First-principles data

SnPb₄SSe₄ (100) (I4/m) (9.5 Å film) was studied in PET-MAD-S 1.6 (machine-learned potential), where its surface energy equals 0.31 J/m2.
Within DFT (r2SCAN), the (100) surface of Hf2PdCu2 (P4/mbm) (3.4 Å film) is found to have a work function of 4.01 eV.
A neutral Al-on-Pt antisite in CoPt2Al4 (R-3m) (28-atom cell, from the pure elements) was studied in DFT (PBEsol), where its defect formation energy equals 3.38 eV.
The point defect Se_O (next to 2 Ta) in calcium pyrotantalate (Ca₂Ta₂O₇) (Fd3̄m) (1 in 28) was studied in r²SCAN+D3(BJ)-ATM, where its substitution energy equals 6.13 eV.
Sn₂BaCs₂Te₄ (C2/m) was studied in hybrid DFT (HSE06), where its computed widest gap near the Fermi level equals 1.116 eV and its computed gap between filled and empty levels equals 1.116 eV.
Within HSE03, B₄P₂AsSb (010) (Cm) (8.4 Å film) is found to have an ionization energy of 5.63 eV.
Within DFT (r2SCAN), Ba4Sn3TeS12 (Pm) (remark: doubtful) is found to have a mean electron mass of 0.47 m_e.
RhTa₅ (P4/mmm) was studied in PET-OMAD-S (machine-learned potential), where its bulk modulus equals 199 GPa.
The point defect Si_Ge in Ni₂La₂GeAs (P6̄m2) (1 in 4) was studied in DFT (PBEsol), where its substitution energy equals 0.00 eV.
Within HISS, the (100) surface of PdGaAl (I4mm) (8.3 Å film) is found to have a density of states within about 0.2 eV of the Fermi level of 0.219 states/eV per atom.
A 2D sheet of ordered W₀.₅Mo₀.₅S₀.₅Se₁.₅ (Pmc2₁) (1 layer) was studied in TASK (remark: doubtful), where its electron affinity equals 3.70 eV.
Within PET-OMAD-S (machine-learned potential), the point defect Si_P in ordered InP₀.₅Sb₀.₅ (P3m1) (1 in 9) is found to have a substitution energy of 0.98 eV.